Computed values

We ran r²SCAN+rVV10 on a-ZrO₂-Ta₂O₅-Al₂O₃-HfO₂ (molar ratio 43.5:18.4:17.7:20.4) (remark: a learned potential made the glass) and found that its mean Born charge (Al) is 3.05 e, its mean Born charge (Hf) is 5.02 e, its mean Born charge (O) is -2.36 e, its mean Born charge (Ta) is 5.78 e and its mean Born charge (Zr) is 5.15 e. We ran r²SCAN with HSE06's shift on a-Ge₃₇Te₃₂Si₃₁ (remark: a learned potential made the glass; this method failed a lab check: Tauc gap, between like materials) and found that its calculated Tauc gap is 0.491 eV. When a-Te₅₀S₃₈As₁₂ is calculated with r²SCAN+rVV10 (remark: a learned potential made the glass; this method failed its lab check; its conductivities tend to be low), the Allen-Feldman thermal conductivity at 300 K is 0.140 W/(m K) and the thermal diffusivity at 300 K is 0.111 mm²/s. When a-Se₄₉Ge₄₆Te₅ is calculated with r²SCAN+rVV10 (remark: a learned potential made the glass; this method failed its lab check; its conductivities tend to be low), the Allen-Feldman thermal conductivity (600 K) is 0.190 W/(m K). When a-Se₄₉Ge₂₅Ga₂₀As₆ is calculated with r²SCAN+rVV10 (remark: a learned potential made the glass), the electronic dielectric constant is 9.91 and the static dielectric constant is 17.5. We ran r²SCAN+rVV10 on a-Te₃₅S₃₃Ge₃₂ (remark: a learned potential made the glass) and found that its electronic dielectric constant is 9.88 and its static dielectric constant is 16.8. We ran DFT (r2SCAN) on a Li substitutional on Zn (LiZn) in a-InGaZnO4 (averaged over sites, E_F = E_VBM, chemical potentials from bcc Li and hcp Zn) (remark: the same calculation in HSE06 failed its lab check; a learned potential made the glass) and found that its formation energy (charge 0) is 0.57 eV and its formation energy (charge -1) is 0.77 eV. We ran r²SCAN+rVV10 on a-Se₅₄S₃₁Ge₈P₇ (remark: a learned potential made the glass) and found that its harmonic heat capacity (100 K) is 0.253 J/(g K), its harmonic heat capacity (150 K) is 0.310 J/(g K), its harmonic heat capacity (200 K) is 0.343 J/(g K), its harmonic heat capacity (250 K) is 0.363 J/(g K), its harmonic heat capacity (300 K) is 0.376 J/(g K) and its harmonic heat capacity (400 K) is 0.390 J/(g K). We ran DFT (r2SCAN) on amorphous Ni57Zr35Si8 (remark: a learned potential made the glass; this method failed its lab check) and found that its total thermal conductivity (100 K) is 1.83 W/(m K), its total thermal conductivity (150 K) is 2.57 W/(m K), its total thermal conductivity (200 K) is 3.26 W/(m K), its total thermal conductivity (250 K) is 3.94 W/(m K), its total thermal conductivity (400 K) is 6.00 W/(m K) and its total thermal conductivity (500 K) is 7.40 W/(m K). When a-SiO₂-GeO₂-P₂O₅ (molar ratio 65.6:31.8:2.6) is calculated with r²SCAN+rVV10 (remark: a learned potential made the glass; the cells have voids), the density is 2.71 g/cm³. We ran r²SCAN with HSE06's shift on amorphous Ge36As29Se35 (remark: a learned potential made the glass; this method failed a lab check: Tauc gap, between like materials) and found that its calculated Tauc gap is 0.786 eV. We ran r²SCAN with HSE06's shift on a-B₂O₃-SiO₂-P₂O₅-Al₂O₃ (molar ratio 36.5:41.3:14.3:7.9) (remark: a learned potential made the glass) and found that its calculated Tauc gap is 7.626 eV and its refractive index at 633 nm is 1.497. When a-Si₀.₂₆C₀.₄₅H₀.₂₉ (1.862 g/cm3) is calculated with r²SCAN+rVV10 (remark: a learned potential made the glass), the Young's modulus is 111.196 GPa, the mean bond length is 1.847 Å, the formation energy is 0.144 eV/atom and the pressure is -2.160 GPa. When amorphous Si64C20H8N8 at 2.433 g/cm³ is calculated with r²SCAN+rVV10 (remark: a learned potential made the glass), the mean Born charge (C) is -3.05 e, the mean Born charge (H) is -0.58 e, the mean Born charge (N) is -3.22 e and the mean Born charge (Si) is 1.44 e. We ran r²SCAN+rVV10 on a-B₂O₃-GeO₂-ZrO₂-SiO₂ (molar ratio 19:27.4:27.4:26.2) (remark: a learned potential made the glass; this method failed its lab check; its conductivities tend to be low) and found that its Allen-Feldman thermal conductivity at 300 K is 0.600 W/(m K) and its thermal diffusivity at 300 K is 0.310 mm²/s. We ran r²SCAN+rVV10 on a-B₀.₄₅N₀.₂₉H₀.₂₆ (2.031 g/cm3) (remark: a learned potential made the glass) and found that its harmonic heat capacity (500 K) is 1.64 J/(g K) and its harmonic heat capacity (600 K) is 1.84 J/(g K). We ran r²SCAN+rVV10 on a-Ge₃₀Te₂₆S₂₄Se₂₀ (remark: a learned potential made the glass; this method failed its lab check; its conductivities tend to be low) and found that its Allen-Feldman thermal conductivity (600 K) is 0.144 W/(m K). We ran r²SCAN+rVV10 on a-SiO₀.₇₁N₀.₈₆ (remark: a learned potential made the glass) and found that its harmonic heat capacity (500 K) is 0.961 J/(g K) and its harmonic heat capacity (600 K) is 1.03 J/(g K). We ran r²SCAN+rVV10 on a-Te₇₇Se₁₈Si₅ (remark: a learned potential made the glass) and found that its density is 5.394 g/cm³, its Young's modulus is 18.048 GPa, its mean coordination is 2.293, its mean bond length is 2.716 Å and its formation energy is 0.056 eV/atom. When amorphous Sb37Ge30Se33 is calculated with r²SCAN+rVV10 (remark: a learned potential made the glass; its conductivities tend to be high), the Cahill-Pohl minimum thermal conductivity at 300 K is 0.33 W/(m K), the Cahill-Pohl minimum thermal conductivity at high temperature is 0.33 W/(m K), the longitudinal speed of sound is 2.71 km/s and the transverse speed of sound is 1.47 km/s. When a-TiO₂-Ta₂O₅-Al₂O₃ (molar ratio 65.8:20.8:13.4) is calculated with r²SCAN+rVV10 (remark: a learned potential made the glass), the density is 5.32 g/cm³. When a-Al₄₂.₈₆N₁₄.₂₉O₄₂.₈₆ is calculated with r²SCAN+rVV10 (remark: a learned potential made the glass), the density is 3.15 g/cm³. When amorphous Ge29Sn27In23Zn21 oxide is calculated with r²SCAN+rVV10 (remark: a learned potential made the glass), the density is 5.87 g/cm³. We ran DFT (r2SCAN) on a-N₄₀Si₃₆W₂₄ (remark: a learned potential made the glass; the alloy has partly unmixed) and found that its density is 7.63 g/cm³. When a Si_N center in a-N₀.₅₇₁₄Si₀.₄₂₈₆ (mean value for the sites sampled) is calculated with hybrid DFT (HSE06) (remark: this method missed its lab check in oxides; a learned potential made the glass), the vertical level above valence band (charge +2 to +1) is 1.42 eV, the vertical level below conduction band (charge +2 to +1) is 2.89 eV, the vertical level above valence band (charge 0 to +1) is 1.12 eV, the vertical level below conduction band (charge 0 to +1) is 3.09 eV, the vertical level above valence band (charge 0 to -1) is 3.48 eV and the vertical level below conduction band (charge 0 to -1) is 0.73 eV. When a-SnO₂-GeO₂-WO₃ (molar ratio 51:29:20) is calculated with r²SCAN+rVV10 (remark: a learned potential made the glass; this method failed its lab check; its conductivities tend to be low), the Allen-Feldman thermal conductivity at 300 K is 0.589 W/(m K) and the thermal diffusivity at 300 K is 0.269 mm²/s. When a Cl_O center in a-Ge₃₃.₃₃O₆₆.₆₇ (mean value for the sites sampled) is calculated with hybrid DFT (HSE06) (remark: this method failed its lab check; a learned potential made the glass; only 1 of 6 sites gave a value), the effective correlation energy U (charge 0) is -0.39 eV. When a C_O center in a-O₆₀Sn₂₀Zn₂₀ (mean value for the sites sampled) is calculated with hybrid DFT (HSE06) (remark: this method failed its lab check; a learned potential made the glass; often metastable), the transition level above valence band (0/-1) is 3.18 eV, the transition level below conduction band (0/-1) is -0.68 eV, the transition level above valence band (-1/-2) is 2.58 eV, the transition level below conduction band (-1/-2) is -0.08 eV, the transition level above valence band (+2/0) is 2.89 eV and the transition level below conduction band (+2/0) is -0.39 eV. When a-Ge₂₈Te₂₈Se₂₅Sb₁₉ is calculated with r²SCAN with HSE06's shift (remark: a learned potential made the glass; this method failed a lab check: Tauc gap, between like materials), the calculated Tauc gap is 0.775 eV. We ran hybrid DFT (HSE06) on a Fe_Al center in a-Al₂₅Hf₁₂.₅O₆₂.₅ (remark: this method missed its lab check; a learned potential made the glass) and found that its standard deviation over sites of the vertical level above valence band (charge +1 to 0) is 0.28 eV, its standard deviation over sites of the vertical level above valence band (charge 0 to -1) is 0.13 eV, its standard deviation over sites of the vertical level above valence band (charge -1 to 0) is 0.30 eV and its standard deviation over sites of the vertical level above valence band (charge -2 to -1) is 0.39 eV. We ran DFT (r2SCAN) on a-Ta₂O₅-Nb₂O₅-ZrO₂ (molar ratio 44.3:19.7:36.1) (remark: a learned potential made the glass) and found that its static dielectric constant is 21.670. When a-Si₀.₅N₀.₃₉H₀.₁₁ (2.552 g/cm3) is calculated with r²SCAN+rVV10 (remark: a learned potential made the glass), the Young's modulus is 164.405 GPa, the mean bond length is 1.894 Å, the formation energy is -0.642 eV/atom and the pressure is -1.521 GPa.